We ran DFT (PBEsol) on fluorite TiO2 (space group Fm-3m) and found that its energy difference ΔE relative to the anatase polymorph is 250.3 meV/atom.
We ran DFT (LDA) on ceria (cerium(IV) oxide) (space group Fm-3m) and found that its energy difference ΔE relative to the anatase polymorph is -259.2 meV/atom.
We ran MACE-MPA-0 (machine-learned potential) on alpha-quartz silicon dioxide and found that its energy difference ΔE relative to the anatase polymorph is -256.6 meV/atom.